crystal & symmetry & system & functional & result \\
\hline
Sn4SbP2 & R-3m & (10-11) surface, 10.5 Å film & r2SCAN+SOC & vacuum work function 4.60 eV \\
WCuAl & P3$_1$12, #151 & (0001) surface, 4.2 Å thick & HSE06 & DOS near E$_F$ (about ±0.2 eV) 0.696 states/eV per atom \\
BaPd$_5$Ga$_2$ & Immm, #71 & (100) surface, 9.9 Å thick & HSEsol & vacuum work function 3.51 eV \\
Pb$_2$SnSeTe$_2$ & P1, #1 & neutral missing tellurium atom (site 2 of 4), supercell of 24 atoms & PBEsol & computed HOMO-LUMO gap 0.000 eV \\
CoNi & R$\bar{3}$m, #166 & (10$\bar{1}$1) surface, 8.5 Å thick & MACE-MPA-0 (machine-learned potential) & surface energy σ 2.55 J/m^2 \\
Ru$_2$CuO$_6$ & P4$_2$/mnm, #136 & (100) surface, 9.0 Å thick & MACE-MPA-0 (machine-learned potential) & surface energy σ 0.70 J/m^2 \\
KIO3 & R3 & - & r2SCAN & lattice constant a 12.59 Å; c-axis lattice parameter 7.796 Å \\
CdAl$_4$As$_2$P$_2$S & Pm, #6 & - & MS0 & conduction-band effective mass 0.34 m_e \\